According to HSEsol, Mg₂TaN₃ [C2/c] has a theoretical smallest valence-to-conduction band separation at the same k-point of 2.09 eV, a theoretical density of 7.44 g/cc and a signed distance to the hull of all other phases (positive above) of 14 meV atom⁻¹.
At the HSE06 level, ZnAlAsSe [Pmn21] shows a theoretical smallest valence-to-conduction band separation at the same k-point of 2.54 eV and a theoretical electronic band gap Eg with SOC included of 2.47 eV.
According to HSE06, KMg₄(PO₄)₃ [Pnnm] has a theoretical smallest valence-to-conduction band separation at the same k-point of 7.00 eV.
At the HSE06 level, CoBO₃ [P6₃22] shows a theoretical smallest valence-to-conduction band separation at the same k-point of 3.19 eV.
According to r2SCAN+U, KScMo₃O₈ [P6₃mc] has a theoretical smallest valence-to-conduction band separation at the same k-point of 1.44 eV.
At the HSE06 level, CuCo₂P₂N₅ [Cmc2₁] shows a theoretical smallest valence-to-conduction band separation at the same k-point of 3.34 eV.
At the HSE06 level, Ca5P8 [C2/m] shows a theoretical smallest valence-to-conduction band separation at the same k-point of 1.91 eV.
At the HSE06 level, CdAs2 [I4122] shows a theoretical smallest valence-to-conduction band separation at the same k-point of 1.49 eV.
According to r2SCAN+U, CuPt₂VO₇ [P1̄] has a theoretical smallest valence-to-conduction band separation at the same k-point of 0.97 eV.
According to r2SCAN, lithium oxide [I4₁/amd] has a theoretical smallest valence-to-conduction band separation at the same k-point of 3.25 eV.
According to HSE06, rubidium disilicate [R3̄] has a theoretical smallest valence-to-conduction band separation at the same k-point of 5.97 eV and a theoretical electronic band gap Eg with SOC included of 5.89 eV.
According to r2SCAN, CrTiNbO₆ [P3] has a theoretical smallest valence-to-conduction band separation at the same k-point of 1.88 eV and a theoretical electronic band gap Eg with SOC included of 1.88 eV.